formula, symmetry, theory, total magnetic moment per atom [μB/atom]
SmMgPO, "R-3m, no. 166", HSE06, 1.25